1. wurtzite GaN (P63mc), Ga on N's site, charge -1, spin 1/2, about Cs symmetry, nucleus: Ga with 4 N at 1.92 to 1.96 Å, 4.99 Å from the atom with the most spin, mean of 2 alike: HSE (remark: the isotropic part lacks core polarization) principal value of A(⁶⁹Ga) closest to zero 32.4 MHz, ⁶⁹Ga A-tensor eigenvalue of intermediate magnitude 33.0 MHz, principal value of A(⁶⁹Ga) with the greatest magnitude 41.1 MHz